amorphous TiO2, reaction Ti-O + H2O → Ti-OH + H-O of one molecule with one Ti-O bond, at one 2.02 Å bond picked as typical, with the attacked Ti bonded to 6 O, and the leaving O to 3 Ti at angles of 101° and 138° to the bond by PBE0-D3(BJ) on r2SCAN+rVV10 geometries (remark: a learned potential made the glass; the attacked bond doesn't fully break) → computed gap of the cell at Γ (in the product) 4.76 eV
P42/nmc tetragonal HfO2 containing 3.12% silicon and 3.12% titanium on the metal sites, σ = 0, single SQS configuration, Hf30SiTiO64 by r2SCAN+rVV10 (remark: the tetragonal cell is distorted, and is tetragonal only on average) → density 10.171 g/cm³, effective polar phonon frequency 229 cm-1
orthorhombic Si2N2O in Cmc21, Al–H complex (Al(Si)–H(i)), charge 0, atom: O with 1 Si at 1.59 Å and 1 Al at 1.70 Å, 1.7 Å from the defect by HSE06 ΔSCF on r2SCAN geometries (remark: such values missed their lab check) → core-level O 1s binding-energy shift (relative to the perfect crystal) -0.95 eV
SiO2 on 3C-SiC(001), Si atom (bonded to 4 C at 1.86 to 1.92 Å; 2.9 Å into the 3C-SiC from the interface) in a stack by HSE06 (remark: one small model of the interface) → intrinsic-atomic-orbital (IAO) charge of Si (ground state) 1.05 e
CHNH(ads) → HCN(ads) + H(ads) on Al-terminated Al3Ti(110) by rev-vdW-DF2 (remark: not checked against measurements) → reaction energy (each species adsorbed separately) -0.06 eV
monoclinic HfO2 in P21/c, Sn on the Hf site, charge +1, spin 1/2, about C1 symmetry, nucleus: Hf with 7 O at 2.04 to 2.24 Å, 2.24 Å from the atom with the most spin by HSE06 → net spin on the atom (in its Voronoi cell) -0.013 electrons, net p spin on the atom (in its PAW sphere) -0.001 electrons, net d spin on the atom (in its PAW sphere) -0.012 electrons
surface reaction CH3C(O)2CHC(CH)O* + O* ⟶ CH3C(O)2CC(CH)O* + OH* on the Ru(10-15) slab by r2SCAN+rVV10//rev-vdW-DF2 (remark: the same calculation in rev-vdW-DF2 missed its lab check) → activation barrier from the separately adsorbed reactants 1.92 eV
NiSi2 (335) surface, fluorite-type, no reconstruction, stepped surface with (111) terraces ending in a full Si-Ni-Si layer, edge termination ranked third in stability by PBEsol at the midpoint of the chemical potential range, minimum coordination number 4 (on Ni), Si-deficient by 1 atom per period with respect to the crystal and its terraces by r2SCAN+rVV10 on rescaled PBEsol geometries (remark: not checked against measurements) → work function 4.60 eV